an extra Na atom in amorphous LaAlO3 (Fermi level at mid-gap) was studied in HSE06 on r2SCAN geometries (remark: not checked against measurements; a learned potential made the glass), where its most stable charge state equals 1 e.
interstitially incorporated Li in amorphous Al2SiO5 (EF at midgap) was studied in HSE06 on r2SCAN geometries (remark: not checked against measurements; a learned potential made the glass), where its most stable charge state equals 1 e.
Within PBEsol on r2SCAN geometries, an extra Ca atom in amorphous Al2O3 (Fermi level at mid-gap) (remark: not checked against measurements; a learned potential made the glass) is found to have a most stable charge state of 2 e.
Carbon on the gallium sublattice at the As-core 30° Shockley partial dislocation in GaAs (F-43m) (Burgers vector 1/6⟨112⟩, line along ⟨110⟩, glide plane (111), core structure: glide set, with its core atoms paired along the line, one defect per 16.0 Å of line) was studied in HSE06 on r2SCAN geometries (remark: not checked against measurements), where its equilibrium charge state q at the dislocation core for EF = E_VBM + Eg/2 equals 0.00 e, its ground-state charge of the defect in bulk material away from the dislocation, EF at the middle of the band gap equals 1 e, its charge transition level ε(+1/0) at the dislocation core, relative to the bulk VBM equals 0.64 eV, its charge transition level ε(0/-1) at the dislocation core, relative to the bulk VBM equals 0.74 eV, its +1/0 charge-state transition energy in the bulk crystal, away from the dislocation, referenced to the bulk valence band edge equals 1.20 eV and its 0/-1 charge-state transition energy in the bulk crystal, away from the dislocation, referenced to the bulk valence band edge equals 1.21 eV.
Within HSE06 on r2SCAN geometries, an extra zinc atom in amorphous SiOₓ where x = 1.5 (EF at midgap) (remark: not checked against measurements; the glass is a bond-switching model; no lower charge was tried) is found to have a most stable charge state of 0.00 e.
As on P's site at the Ga core of the Lomer edge dislocation in GaP (F-43m) (Burgers vector 1/2⟨110⟩, line along ⟨110⟩, glide plane (001), core structure: 5/7 ring, one defect per 15.4 Å of line) was studied in HSE06 on r2SCAN geometries (remark: not checked against measurements; the crystal between the cell's cores is strongly sheared), where its equilibrium charge state q at the dislocation core for EF = E_VBM + Eg/2 equals 0.00 e and its ground-state charge of the defect in bulk material away from the dislocation, EF at the middle of the band gap equals 0.00 e.
Zn dissolved interstitially in low-k organosilicate glass (SiCOH) with two CH3 groups for every three Si (EF at midgap) was studied in HSE06 on r2SCAN geometries (remark: not checked against measurements; the glass is a bond-switching model; no lower charge was tried), where its most stable charge state equals 0.00 e.
Within r2SCAN, interstitially incorporated K in amorphous In2O3 (EF at midgap) (remark: not checked against measurements; a learned potential made the glass) is found to have a most stable charge state of 1 e.
an extra K atom in amorphous Al3O3N (Fermi level at mid-gap) was studied in r2SCAN+rVV10 on r2SCAN geometries (remark: not checked against measurements; a learned potential made the glass), where its most stable charge state equals 1 e.
an extra Al atom in amorphous SiOₓ with x = 1.5 (Fermi level at mid-gap) was studied in r2SCAN (remark: not checked against measurements; the glass is a bond-switching model; no lower charge was tried), where its most stable charge state equals 0.00 e.
an extra Na atom in organosilicate glass (SiCOH) with one methyl group to each Si (Fermi level at mid-gap) was studied in PBEsol on r2SCAN geometries (remark: not checked against measurements; the glass is a bond-switching model), where its most stable charge state equals 1 e.
one extra Al atom in 7% F fluorosilicate glass (SiOF) (EF at midgap) was studied in r2SCAN+rVV10 on r2SCAN geometries (remark: not checked against measurements; the glass is a bond-switching model), where its most stable charge state equals 1 e.
interstitially incorporated Cu in amorphous CaMgSi2O6 (EF at midgap) was studied in r2SCAN+rVV10 on r2SCAN geometries (remark: not checked against measurements; a learned potential made the glass), where its most stable charge state equals 1 e.
Ga-site Si at a full basal ⟨a⟩ screw dislocation in GaN (P63mc) (Burgers vector 1/3⟨11-20⟩, line along ⟨11-20⟩, core structure: shuffle set, in the middle of a six-membered ring, one defect per 12.7 Å of line) was studied in HSE06 on r2SCAN geometries (remark: not checked against measurements), where its equilibrium charge state q at the dislocation core for EF = E_VBM + Eg/2 equals 1 e and its ground-state charge of the defect in bulk material away from the dislocation, EF at the middle of the band gap equals 1 e.
Sn on Si's site at the Lomer edge dislocation in Si (Fd-3m) (Burgers vector 1/2⟨110⟩, line along ⟨110⟩, glide plane (001), core structure: 5/7 ring, one defect per 15.4 Å of line) was studied in HSE06 on r2SCAN geometries (remark: not checked against measurements; the crystal between the cell's cores is strongly sheared), where its equilibrium charge state q at the dislocation core for EF = E_VBM + Eg/2 equals 0.00 e and its ground-state charge of the defect in bulk material away from the dislocation, EF at the middle of the band gap equals 0.00 e.
Within r2SCAN, iridium interstitial in hydrogenated silicon nitride glass (SiN:H), 20 at.% hydrogen (EF at midgap) (remark: not checked against measurements; the glass is a bond-switching model; no lower charge was tried) is found to have a most stable charge state of -1 e.
an extra Ni atom in amorphous Si3N4 (Fermi level at mid-gap) was studied in r2SCAN+rVV10 on r2SCAN geometries (remark: not checked against measurements; a learned potential made the glass; the guest binds to a flaw of the glass in some cells), where its most stable charge state equals 0.00 e.
an added Sr atom in a-SiCN:H (H content 39 at.%) (EF at midgap) was studied in r2SCAN+rVV10 on r2SCAN geometries (remark: not checked against measurements; the glass is a bond-switching model; no lower charge was tried), where its most stable charge state equals 0.00 e.
an extra gallium atom in amorphous SiOₓ where x = 1.5 (EF at midgap) was studied in r2SCAN (remark: not checked against measurements; the glass is a bond-switching model), where its most stable charge state equals 1 e.
Within DD-PBE0 on r2SCAN geometries, interstitially incorporated Al in amorphous La2O3 (EF at midgap) (remark: not checked against measurements; a learned potential made the glass) is found to have a most stable charge state of 3 e.
Within DD-PBE0 on r2SCAN geometries, one extra Zn atom in phosphosilicate glass whose P:Si atomic ratio is 1:8 (EF at midgap) (remark: not checked against measurements; the glass is a bond-switching model; no lower charge was tried) is found to have a most stable charge state of 2 e.
Within PBEsol on r2SCAN geometries, an extra Cu atom in organosilicate glass (SiCOH) with two methyl groups to three Si (Fermi level at mid-gap) (remark: not checked against measurements; the glass is a bond-switching model) is found to have a most stable charge state of 1 e.
Within HSE06 on r2SCAN geometries, an extra Na atom in organosilicate glass (SiCOH) with CH2 as a quarter of its bridges (Fermi level at mid-gap) (remark: not checked against measurements; the glass is a bond-switching model) is found to have a most stable charge state of 1 e.
Within r2SCAN, an extra Mg atom in amorphous AlN (Fermi level at mid-gap) (remark: not checked against measurements; a learned potential made the glass) is found to have a most stable charge state of 2 e.
Within r2SCAN, interstitially incorporated Na in amorphous ZrSiO4 (EF at midgap) (remark: not checked against measurements; a learned potential made the glass) is found to have a most stable charge state of 1 e.
Within PBEsol on r2SCAN geometries, Tl dissolved interstitially in low-k organosilicate glass (SiCOH) with two CH3 groups for every three Si (EF at midgap) (remark: not checked against measurements; the glass is a bond-switching model) is found to have a most stable charge state of 1 e.
an extra Au atom in amorphous As2Se3 (Fermi level at mid-gap) was studied in PBEsol on r2SCAN geometries (remark: the same calculation in r2SCAN missed its lab check; a learned potential made the glass; no lower charge was tried; the guest binds to a flaw of the glass in some cells), where its most stable charge state equals -1 e.
interstitially incorporated Na in amorphous Al2SiO5 (EF at midgap) was studied in r2SCAN+rVV10 on r2SCAN geometries (remark: not checked against measurements; a learned potential made the glass), where its most stable charge state equals 1 e.
Within DD-PBE0 on r2SCAN geometries, interstitially incorporated La in amorphous Ta2O5 (EF at midgap) (remark: not checked against measurements; a learned potential made the glass) is found to have a most stable charge state of 3 e.
Within DD-PBE0 on r2SCAN geometries, an added Y atom in a-SiCN:H (H content 39 at.%) (EF at midgap) (remark: not checked against measurements; the glass is a bond-switching model) is found to have a most stable charge state of 1 e.
interstitially incorporated K in amorphous Ta2O5 (EF at midgap) was studied in DD-PBE0 on r2SCAN geometries (remark: not checked against measurements; a learned potential made the glass), where its most stable charge state equals 1 e.
an extra Zn atom in organosilicate glass (SiCOH) with CH2 as a quarter of its bridges (Fermi level at mid-gap) was studied in r2SCAN (remark: not checked against measurements; the glass is a bond-switching model; no lower charge was tried), where its most stable charge state equals 0.00 e.